NaAlPb2O6 in R3 / GGA-PBEsol (remark: without LO-TO splitting) / highest zone-center phonon frequency: 601 cm-1
CrBa2SbO6 in Fm-3m, +1.5% biaxial strain in (111), no Poisson relaxation / r2SCAN meta-GGA (remark: without LO-TO splitting) / highest zone-center phonon frequency: 708 cm-1
rock-salt titanium(IV) carbide, uniaxial strain ε = +2% along [111] / WC (remark: without LO-TO splitting) / highest zone-center phonon frequency: 541 cm-1
TePI in P3m1 / rVV10 (remark: without LO-TO splitting) / highest zone-center phonon frequency: 283 cm-1
V2Al3 in C2/m, +2% uniaxial strain along [001] / PET-OMAD-S (machine-learned potential) (remark: without LO-TO splitting) / highest zone-center phonon frequency: 354 cm-1
KScS2 in R-3m / r2SCAN meta-GGA (remark: without LO-TO splitting) / highest zone-center phonon frequency: 336 cm-1
platinum digermanide in Pnnm, +3.6% strain along [001], no Poisson relaxation / GGA-PBEsol (remark: without LO-TO splitting) / highest zone-center phonon frequency: 238 cm-1
Cu2TeI6 in R-3 / HSE06+D3 (remark: without LO-TO splitting) / highest zone-center phonon frequency: 172 cm-1
SbGa3NAs3 in Pm / r2SCAN meta-GGA (remark: without LO-TO splitting) / highest zone-center phonon frequency: 570 cm-1
Hg2CdBeTe4 in P-42m / PET-OMAD-S+D3(BJ) (machine-learned potential) (remark: without LO-TO splitting) / highest zone-center phonon frequency: 437 cm-1
ordered In0.25Al0.75As0.5Sb0.5 in R3m / PET-OMAD-S (machine-learned potential) (remark: without LO-TO splitting) / highest zone-center phonon frequency: 348 cm-1
HfSnSi2O8 in Cmmm / GGA-PBEsol (remark: without LO-TO splitting) / highest zone-center phonon frequency: 847 cm-1